## orthorhombic WAlO4 (space group Cmmm)
DFT (PBEsol) results
DOS within ~0.2 eV of EF: 0.206 states/eV per atom

## cubic ScAgZnAl (space group F-43m), (110) face, 9.1 Å thick film
DFT (PBEsol) results
vacuum work function: 4.2 eV

## triclinic La6BiAs3Te2 (space group P-1), neutral antisite Te on the As sublattice (site 2 of 2), relative to the pure elements, supercell of 36 atoms
r2SCAN meta-GGA results
energy of formation: 0.2 eV

## tetragonal Tl2NiBr4 (space group P4/mmm)
HSE06 hybrid DFT results
atomic volume: 36 Å3/atom